- near-interfacial V_N (O added) in Si3N4/Si(001), distance from interface 1 into the Si: 0.1 Å: r²SCAN (remark: one site in one model; not checked against measurements) passivation energy relative to O2 molecules (negative if exothermic) with the Fermi level at Si midgap -5.47 eV, passivation reaction energy (negative if exothermic) from H2O, releasing H2 (Fermi level at mid-gap of Si) -2.98 eV
- Si dangling bond (backed by two Si and one O) with added O near the interface of HfO2 on Si(001), 0.5 Å beneath the top (001) surface of Si in contact with HfO2, interface 1: HSE (remark: one site in one model; the site was built around H, so may be tight; a lower structure may be missing; the passivant also bonds to other atoms; not checked against measurements) passivation energy relative to O2 molecules (negative if exothermic) with the Fermi level at Si midgap -3.56 eV, passivation reaction energy (negative if exothermic) from H2O, releasing H2 (Fermi level at mid-gap of Si) -0.95 eV
- Si dangling bond (backed by two Ge and one O) with added O near the interface of HfO2/SiO2 on Si0.75Ge0.25(001) strained to Si, 0.4 Å deep in Si0.75Ge0.25 from interface 4, the bottom (001) face of Si0.75Ge0.25 in contact with SiO2: HISS (remark: one site in one model; the site was built around H, so may be tight; a lower structure may be missing; the passivant also bonds to other atoms; includes a wider rearrangement of the stack; not checked against measurements) energy change upon passivation, with atoms supplied by or released as O2 molecules and the Fermi energy at the center of the Si0.75Ge0.25 bandgap (negative when exothermic) -3.82 eV, passivation reaction energy (negative if exothermic) from H2O, releasing H2 (Fermi level at mid-gap of Si0.75Ge0.25) -1.07 eV
- N vacancy with added O near the interface of SiO2 on the polar faces of GaN, interface 1 (SiO2 on Ga-polar GaN(0001)), 1.3 Å into the GaN: r²SCAN (remark: one site in one model; the defect moves or rebonds away from this site; includes a wider rearrangement of the stack; its rebonding leaves an atom further out short of a bond; not checked against measurements) energy change upon passivation, with atoms supplied by or released as O2 molecules and the Fermi energy at the center of the GaN bandgap (negative when exothermic) -4.32 eV, passivation reaction energy (negative if exothermic) from H2O, releasing H2 (Fermi level at mid-gap of GaN) -1.83 eV
- N vacancy with added O near the interface of pseudomorphic Al0.25Ga0.75N on GaN(0001), interface 1 (Al0.25Ga0.75N on Ga-polar GaN(0001)), 1.6 Å into the GaN: r²SCAN (remark: one site in one model; not checked against measurements) energy change upon passivation, with atoms supplied by or released as O2 molecules and the Fermi energy at the center of the GaN bandgap (negative when exothermic) -5.36 eV, passivation reaction energy (negative if exothermic) from H2O, releasing H2 (Fermi level at mid-gap of GaN) -2.88 eV
- a regular Si-Si bond with added O near the interface of nitrided SiO2 on Si(001), 1.2 Å into the Si from interface 1: r²SCAN (remark: one site in one model; not checked against measurements) passivation energy relative to O2 molecules (negative if exothermic) with the Fermi level at Si midgap -4.50 eV, passivation reaction energy (negative if exothermic) from H2O, releasing H2 (Fermi level at mid-gap of Si) -2.02 eV
- O added to a threefold-coordinated Si atom (bonded to three C) near the interface of SiO2 with the polar surfaces of 4H-SiC, d = 0.8 Å into 4H-SiC, interface 1: SiO2/Si-face 4H-SiC(0001): HISS (remark: one site in one model; the site was built around H, so may be tight; a lower structure may be missing; the passivant also bonds to other atoms; not checked against measurements) energy change on passivation with the atomic chemical potential set by O2 molecules and the Fermi level at the center of the 4H-SiC bandgap (negative if energy is released) -2.71 eV, passivation reaction energy (negative if exothermic) from H2O, releasing H2 (Fermi level at mid-gap of 4H-SiC) 0.04 eV